## wurtzite zinc monoxide (P6<sub>3</sub>mc), Se atom occupying an O lattice site (SeO), lowest formation energy configuration for each q
HSE06 hybrid DFT results
remark: not checked against measurements
ΔE<sub>form</sub> (-2% biaxial strain, (001) plane, q = +1, E<sub>F</sub> at VBM): 293 meV